Simulation summary

Crystal  Symmetry  Case  Functional  Remark  me* [m_e]  observed
hexaiodobenzene (C6I6)  -  (001) biaxial strain, ε = -1.5%  r²SCAN+D3(BJ)  -  0.63  -
tetragonal Bi2Cu2O4Se2Zr  I4/mmm, tetragonal  -  LDA+U  -  0.18  -
MgPo  F-43m  -  SCAN+rVV10  -  0.10  -
tetragonal Na4O5Te  I4, tetragonal  -  r²SCAN  -  0.51  -
Sr2Lu2O5  P4/mmm  -  r²SCAN  -  0.39  -
rhombohedral La2MgO6Sn  R-3, rhombohedral  -  WC  -  0.65  -
monoclinic As2Br2OSe  Pm, monoclinic  -  r²SCAN+rVV10  -  0.46  -
BeCdSnO4  I-4  -  TM  -  0.25  -
cubic Cs2I6LiY  Fm-3m, cubic  under uniaxial strain of +1% in the [110] direction  HSE  -  0.93  -
trigonal CdMgSe6Zn4  P3m1, trigonal  -  MS-PBEl  -  0.12  -
LiYRhSb  F-43m  -  DFT-LDA  -  0.37  -
trigonal AgAlSe2 (silver aluminum selenide)  P3m1, trigonal  -  GGA-PBEsol  -  0.09  -
Kr  Fm-3m  at 3 GPa  revTPSS  -  0.40  Kr (solid, Fm-3m) at ambient pressure: electron mass 0.5 m_e (from Wannier series of methyl iodide impurity, impurity absorption spectra)
monoclinic C6H6IP  P21/m, monoclinic  under uniaxial strain of -0.8% in the [010] direction  optB88-vdW  -  1.19  -
orthorhombic ordered Mg0.5Zn0.5GaAlO4  Imm2, orthorhombic  (001) biaxial strain, ε = -0.5%  GGA-PBEsol  -  0.30  -
hexagonal C2SiTi  P63mc, hexagonal  under uniaxial strain of +1.5% in the [11-20] direction  mBJ  -  0.82  -
Hf2ZrTiO8  C2/m  -  GGA-PBEsol  doubtful  1.05  -
tetragonal ordered PbSn0.5Si0.5P2  I-4, tetragonal  -  GGA-PBEsol  doubtful: the gap is so narrow that the bands may be inverted  0.20  -
hexagonal CuLa3S7Zr  P63, hexagonal  (10-10) biaxial strain, ε = +1.2%  r²SCAN  -  0.78  -
triclinic C4H4TlI3N2  P-1, triclinic  -  optPBE-vdW  doubtful  1.95  -
triclinic C8H7ClO2Ru  P-1, triclinic  -  r²SCAN+rVV10  doubtful  3.10  -
orthorhombic Ca2SnO4 (calcium orthostannate)  Pbam, orthorhombic  (010) biaxial strain, ε = +3%  GGA-PBEsol  -  0.35  -
weberite-type La3NbO7  Pnma, orthorhombic  (100) biaxial strain, ε = +2.4%  optPBE-vdW  doubtful  1.54  -
CO2  Pbcn  at 4.5 GPa  r²SCAN+rVV10  -  0.86  -
monoclinic I4KSb  C2/m, monoclinic  -  r²SCAN  doubtful  0.68  -
monoclinic HfPt2S8Sn  P2/m, monoclinic  same cell size and shape as HfSnPt2Se8  rev-vdW-DF2  -  0.53  -
AlO  Imm2  -  r²SCAN  doubtful  0.70  -
TlGeBiI6  P312  -  MS0  -  0.45  -
Zr3TiO8  I-42m  +1.6% biaxial strain in the (001) plane  mBJ  doubtful  3.01  -
trigonal LiNaS2Zn  P3m1, trigonal  -  rSCAN  -  0.23  -
orthorhombic Cs3KO6Rb2  Imm2, orthorhombic  +2.4% biaxial (001) strain at constant perpendicular cell length  GGA-PBEsol  -  0.62  -
cubic Na3AsS4 (sodium thioarsenate)  I-43m, cubic  -  MN12-SX  -  0.59  -